DFT results

CsYIn2Br6 (#146) by hybrid DFT (HSE06) → calculated max. energy gap near E_F 3.560 eV, calculated energy gap between occupied and unoccupied states 3.560 eV
SnGe5Se3Te3 (#8), V_Ge^× defect (site 1 of 5), 36-atom cell by DFT (r2SCAN) → calculated max. energy gap near E_F 0.693 eV, calculated energy gap between occupied and unoccupied states 0.000 eV
Y2Sc2GaN5 (#160), P_N defect (next to 3 Ga and 3 Y), 1 in 15 by DFT (r2SCAN) → calculated max. energy gap near E_F 0.730 eV, calculated energy gap between occupied and unoccupied states 0.730 eV
TeO2 (P212121), Ni substituting for Te, 25% Ni by B3LYP → calculated max. energy gap near E_F 2.320 eV, calculated energy gap between occupied and unoccupied states 2.320 eV, net spin magnetisation per cell 2 Bohr magnetons, largest local magnetic moment (spin contribution) 1.692 Bohr magnetons; vs experimental value: undoped TeO2 (amorphous): optical gap 3.37 eV
Tl2PdHg2Cl8 (C2/m), Cd substituting for Tl, 1 in 4 by hybrid DFT (HSE06) → calculated max. energy gap near E_F 1.144 eV, calculated energy gap between occupied and unoccupied states 0.234 eV
Mg7AuC12 (#8), far pair by DFT (PBEsol) → calculated max. energy gap near E_F 0.740 eV, calculated energy gap between occupied and unoccupied states 0.740 eV
Sc2Ga2AlN5 (R3m), neutral F interstitial, 40-atom cell by hybrid DFT (HSE06) (remark: doubtful: the cell, or its vacuum, may be too small for this result) → calculated max. energy gap near E_F 1.536 eV
MgCdIn4O8 (R3m), neutral O vacancy (next to 3 In and 1 Mg), 28-atom cell by r2SCANh → calculated max. energy gap near E_F 0.863 eV, calculated energy gap between occupied and unoccupied states 0.863 eV
ThCdNAs (#166), S_N defect, 1 in 8 by DD-r2SCANH → calculated max. energy gap near E_F 0.795 eV, calculated energy gap between occupied and unoccupied states 0.795 eV, net spin magnetisation per cell 1 Bohr magnetons, largest local magnetic moment (spin contribution) 0.059 Bohr magnetons
Ga7P4As2Sb (R3m), In substituting for Ga (site 3 of 7), 1 in 21 by CAM-B3LYP → calculated max. energy gap near E_F 3.062 eV, calculated energy gap between occupied and unoccupied states 3.062 eV
Na2B2Se7 (#2), Sr_Na defect, 1 in 8 by hybrid DFT (HSE06) → calculated max. energy gap near E_F 1.637 eV, calculated energy gap between occupied and unoccupied states 0.000 eV
1T-PtS2, Pd_Pt defect, 5.56% Pd by rVV10 → calculated max. energy gap near E_F 0.224 eV, calculated energy gap between occupied and unoccupied states 0.224 eV; vs experimental value: undoped PtS2 (P-3m1): band gap 0.95 eV (layer-type structure)
spinel ZnGa2O4 (#227), Se_Zn defect, 25% Se by PBEsol+D3(BJ) (remark: doubtful) → calculated max. energy gap near E_F 0.842 eV
V4Co5Sb5 (#82), Hf_V defect, 1 in 8 by hybrid DFT (HSE06) → calculated max. energy gap near E_F 1.211 eV, calculated energy gap between occupied and unoccupied states 0.000 eV
cuprite (Cu2O), Be_Cu defect, 12.5% Be by r2SCAN+D3(BJ)-ATM → calculated max. energy gap near E_F 0.331 eV, calculated energy gap between occupied and unoccupied states 0.000 eV; vs experimental value: undoped Cu2O (Pn-3m): band gap 2.2 eV (0 K)
WO3 (#129) by DD-r2SCANH → calculated max. energy gap near E_F 2.095 eV, calculated energy gap between occupied and unoccupied states 2.095 eV; vs experimental value: WO3 (P21/c): band gap 2.8 eV (n-type)
CdAlSbSe (#160), Bi_Sb defect, 1 in 16 by hybrid DFT (HSE06) → calculated max. energy gap near E_F 1.196 eV, calculated energy gap between occupied and unoccupied states 1.196 eV
WSeTe (Pmmn), As substituting for Se, 1 in 8 by SCAN+rVV10 → calculated max. energy gap near E_F 0.567 eV, calculated energy gap between occupied and unoccupied states 0.000 eV
InGa3Al2P6 (#5), In_i^× defect, 36-atom cell by hybrid DFT (HSE06) → calculated max. energy gap near E_F 1.476 eV, calculated energy gap between occupied and unoccupied states 0.000 eV
hexagonal GdInO3 by hybrid DFT (HSE06) → calculated max. energy gap near E_F 3.426 eV, calculated energy gap between occupied and unoccupied states 3.426 eV, largest local magnetic moment (spin contribution) 6.843 Bohr magnetons
Sc4InGaON5 (Cm), far pair by DFT (PBEsol) → calculated max. energy gap near E_F 0.986 eV, calculated energy gap between occupied and unoccupied states 0.000 eV
Ga2AsSb (Cm) by DFT (r2SCAN) → calculated max. energy gap near E_F 0.413 eV, calculated energy gap between occupied and unoccupied states 0.413 eV; vs experimental value: GaAs0.5Sb0.5 (alloy, F-43m): band gap 0.81 eV
Ga3Se2S (P3m1), Te substituting for Se (site 4 of 4), 1 in 12 by r2SCAN+D3(BJ) → calculated max. energy gap near E_F 1.366 eV, calculated energy gap between occupied and unoccupied states 1.366 eV
ZnTe (P6422) by hybrid DFT (HSE06) → calculated max. energy gap near E_F 1.362 eV, calculated energy gap between occupied and unoccupied states 1.362 eV; vs experimental value: ZnTe (cubic, F-43m): band gap 2.25 eV (300 K)